Computed values

Formula	Space group	System	Method	Result
monoclinic GeSi₂N₄ (100) surface	P2₁/m	film 13.5 angstroms in thickness	HSE06@PBE	theoretical direct band gap 3.205 eV
TiNiSi2	Pmmn	(100) surface, 3.8 Å film	PBEsol	average nearest-neighbor distance 2.330 Å; vertical distance between the film's topmost and bottommost nuclei 2.327 Å; minimum interatomic distance 2.247 Å
Cs3RbO4	C2	-	PBEsol	atomic volume 24.5 A^3/atom
orthorhombic Hf₂NbN₃	Immm	neutral Nb on the Hf site (Nb_Hf), supercell of 30 atoms	PBEsol	average outward breathing displacement of the defect's nearest neighbours 0.032 Å; maximum atomic displacement in the host lattice 0.093 Å